Simulation summary

r²SCAN+rVV10 predicts that the Pb₂TaRuO₆(112̄0) surface (R3̄) (t_film = 8.5 Å) has a net magnetization of 0.1 Bohr magnetons per atom. HSE06 gives the fergusonite DyNbO₄(010) surface (t_film = 10.9 Å) a net magnetization of 0.8 Bohr magnetons per atom. PBEsol+SOC predicts that Rb₂FeH₄ (I4/mmm) has a net magnetization of 0.3 Bohr magnetons per atom. HISS predicts that the (11-20) surface of Ba2RhNi (R3m) (8.5 Å film) has a net magnetization of 0.3 Bohr magnetons per atom. r²SCAN+rVV10 gives the (10-10) surface of ZrNbMn4 (P-3m1) (12.5 Å film) a net magnetization of 1.8 Bohr magnetons per atom. r2SCAN predicts that the Tl₂ReCl₂Br₄(110) surface (C2/m) (t_film = 23.0 Å) (remark: not the ground state) has a net magnetization of 0.3 Bohr magnetons per atom. r2SCAN predicts that the Co₄Pt₃(001) surface (I4/mmm) (t_film = 12.5 Å) has a net magnetization of 1.3 Bohr magnetons per atom. PBEsol gives the (110) surface of TiTaFeCo (F-43m) (4.2 Å film) a net magnetization of 0.0 Bohr magnetons per atom. optB88-vdW gives the ZrVSe₄(001) surface (P2₁) (t_film = 13.1 Å) a net magnetization of 0.2 Bohr magnetons per atom. PBEsol gives Ru₂Co₁₁NiZn₂ (I4/mmm) a net magnetization of 0.7 Bohr magnetons per atom. PBEsol predicts that a (110)-cut slab of TiMnRhGe (ca. 13 Å thick) has a net magnetization of 0.2 Bohr magnetons per atom. LDA predicts that the FeCo₃Ge(110) surface (Cmcm) (t_film = 7.6 Å) has a net magnetization of 1.3 Bohr magnetons per atom. HISS gives the Mn₃Cu₄Ge₂(101̄0) surface (P6̄2m) (t_film = 6.0 Å) a net magnetization of 1.5 Bohr magnetons per atom. r²SCAN+rVV10 gives TiVMn₂S₈ (P1̄) a net magnetization of 0.6 Bohr magnetons per atom. TM predicts that cubic DyH₂ has a net magnetization of 1.6 Bohr magnetons per atom. BEEF-vdW predicts that the (010) surface of LiAg3Ru2O6 (C2/m) (4.4 Å film) has a net magnetization of 0.2 Bohr magnetons per atom.